[r²SCAN+rVV10] TiC(100) (Fm-3m) grown on ZnGa2O4(100) (Fd-3m): closest atomic contact across the interface = 2.02 Å, interface dipole Δ = -0.80 eV
[r²SCAN+rVV10] monolayer phosphorene supported on Tl(0001): work per unit area to rigidly separate the interface = 0.539 J/m2, monolayer–substrate separation = 3.113 Å, WF of the contact = 3.629 eV, change in vacuum level upon adsorption of the 2D material = 0.714 eV
[r²SCAN] NiGe(101)/Ge(111) contact with Si dopant atoms on interfacial Ge sites, 1.79×10¹⁴ per cm² (remark: an idealized interface; this method failed its lab check): n-type SBH = 0.25 eV, hole Schottky barrier height = 0.11 eV
[r²SCAN+rVV10 with HSE06 band edges] monolayer GaSe supported on Nb(110) (remark: the sheet didn't stay whole; this method failed a lab check: a barrier's change between two contacts, against spectra): barrier height ΦBn = 1.371 eV, barrier height ΦBp = 1.617 eV